First-principles data

Task: estimate the r²SCAN, of the electrons alone, at long wavelengths result for Al2 Mg1 Se4 [R-3m].
Answer: n 2.252 and birefringence δ 0.116

Q: What does r²SCAN, of the electrons alone, at long wavelengths give for Cs2Pb2Si3O9 [R3]?
A: The n is 1.688 and the birefringence δ is 0.019.

Q: What does r²SCAN, of the electrons alone, at long wavelengths give for Li1 Mg1 O4 V1 [Cmcm]?
A: The n is 1.804 and the birefringence δ is 0.071.

Task: estimate the r²SCAN, of the electrons alone, at long wavelengths result for LaTiTaO6 [P212121].
Answer: n 2.272 and birefringence δ 0.134